First-principles data

Within PBE+D3(BJ), WReS2Se2 in P3m1 is found to have an average DOS within approximately ±0.2 eV of the Fermi level of 0.493 states/eV per atom. In2HN in R3m (in the Li2HN lattice) was studied in r²SCAN, where its average DOS within approximately ±0.2 eV of the Fermi level equals 0.145 states/eV per atom and its mean Fermi speed equals 3.604 10⁵ m/s. ordered Ta0.5Nb0.5HfC2 in Pmmm was studied in PBE+rVV10L, where its average DOS within approximately ±0.2 eV of the Fermi level equals 0.395 states/eV per atom. Within GGA-PBEsol, L21 Ni2MnGa is found to have an average DOS within approximately ±0.2 eV of the Fermi level of 0.679 states/eV per atom, a mean Fermi speed of 4.213 10⁵ m/s, a near-EF spin polarization of -30.83 % and a highest spin moment of any atom of 3.190 μB. Experimentally, it has an ordered moment of 2.74 μB (L2_1, for Mn, extrapolated to 0 K, polarised neutron scattering).